Within ωB97X-D3(BJ), gaseous Ta(NMe2)5⁻ (doublet, anion of: pentakis(dimethylamido)tantalum (PDMAT)) (remark: the ion is at best metastable) is found to have an E_ZPE of 11.096 eV.
Within ωB97X-D3(BJ), gaseous CoOI2 (name: diiodooxocobalt) (remark: a ground state's spin is unsure) is found to have an E_ZPE of 0.094 eV.
Within ωB97X-D3(BJ), gaseous MoCl5(NCO)⁺ (doublet, rearranged, cation of: pentachloro(isocyanato)molybdenum) is found to have an E_ZPE of 0.555 eV.
Within ωB97X-D3(BJ), gaseous MnCl(CO)⁺ (sextet, cation of: carbonylchloromanganese) is found to have an E_ZPE of 0.230 eV, a lowest harmonic vibrational wavenumber of 40 cm-1 and a highest vibrational frequency in the harmonic approximation of 2370 cm-1.
gaseous IrH(PF3)4⁺ (doublet, cation of: hydridotetrakis(trifluorophosphine)iridium) was studied in ωB97X-D3(BJ), where its E_ZPE equals 1.456 eV.
Within ωB97X-D3(BJ), gaseous CoMe(CO)2⁻ (doublet, anion of: dicarbonyl(methyl)cobalt) is found to have an E_ZPE of 1.316 eV.
gaseous ZrCl2(OMe)⁺ (singlet, cation of: dichloro(methoxo)zirconium) was studied in ωB97X-D3(BJ), where its E_ZPE equals 1.222 eV, its lowest harmonic vibrational wavenumber equals 68 cm-1 and its highest vibrational frequency in the harmonic approximation equals 3196 cm-1.
gaseous Ti(CH2SiMe3)Cl3⁻ (doublet, anion of: trichloro(trimethylsilylmethyl)titanium) was studied in ωB97X-D3(BJ), where its E_ZPE equals 3.826 eV.
Within ωB97X-D3(BJ), gaseous MgCp (name: (cyclopentadienyl)magnesium) is found to have an E_ZPE of 2.290 eV.
gaseous CrO2F⁺ (singlet, cation of: fluorodioxochromium) was studied in ωB97X-D3(BJ), where its E_ZPE equals 0.264 eV.
Within ωB97X-D3(BJ), gaseous In(iPr-fmd)2 (name: bis(N,N'-diisopropylformamidinato)indium) is found to have an E_ZPE of 11.833 eV.
gaseous Ru(MeCp)⁻ (triplet, anion of: (methylcyclopentadienyl)ruthenium) was studied in ωB97X-D3(BJ) (remark: a ground state's spin is unsure), where its E_ZPE equals 2.985 eV.
Within ωB97X-D3(BJ), gaseous InMe2(iBu)⁺ (doublet, cation of: isobutyldimethylindium) is found to have an E_ZPE of 5.233 eV.
gaseous n-C5H12⁺ (doublet, cation of: pentane) was studied in ωB97X-D3(BJ), where its E_ZPE equals 4.236 eV.
Within ωB97X-D3(BJ), gaseous ZnH(SH)⁻ (doublet, anion of: hydrido(sulfanyl)zinc) is found to have an E_ZPE of 0.364 eV.
Within ωB97X-D3(BJ), gaseous Ti(OtBu)⁺ (triplet, rearranged, cation of: (tert-butoxo)titanium) is found to have an E_ZPE of 3.436 eV.
Within ωB97X-D3(BJ), gaseous MoCl5(OH) (name: pentachloro(hydroxo)molybdenum) is found to have an E_ZPE of 0.567 eV, a lowest harmonic vibrational wavenumber of 64 cm-1 and a highest vibrational frequency in the harmonic approximation of 3796 cm-1.
gaseous AlMeEt⁺ (singlet, cation of: ethyl(methyl)aluminium) was studied in ωB97X-D3(BJ), where its E_ZPE equals 2.749 eV.
gaseous NI (name: nitrogen monoiodide) was studied in ωB97X-D3(BJ), where its E_ZPE equals 0.040 eV and its harm. freq. equals 646 cm-1.
gaseous SnMe(OMe)⁺ (doublet, cation of: methoxo(methyl)tin) was studied in ωB97X-D3(BJ), where its E_ZPE equals 2.090 eV.
Within ωB97X-D3(BJ), gaseous Co(SiCl3)(CO)⁻ (doublet, anion of: carbonyl(trichlorosilyl)cobalt) is found to have an E_ZPE of 0.362 eV, a lowest harmonic vibrational wavenumber of 33 cm-1 and a highest vibrational frequency in the harmonic approximation of 1997 cm-1.
gaseous WH2F2⁺ (doublet, cation of: difluorodihydridotungsten) was studied in ωB97X-D3(BJ), where its E_ZPE equals 0.504 eV, its lowest harmonic vibrational wavenumber equals 180 cm-1 and its highest vibrational frequency in the harmonic approximation equals 2200 cm-1.
Within ωB97X-D3(BJ), gaseous SiHFClBr (name: bromochlorofluorosilane) is found to have an E_ZPE of 0.411 eV, a lowest harmonic vibrational wavenumber of 153 cm-1 and a highest vibrational frequency in the harmonic approximation of 2345 cm-1.
Within ωB97X-D3(BJ), gaseous SiCl2(NCMe) (name: (acetonitrile)dichlorosilicon) is found to have an E_ZPE of 1.374 eV.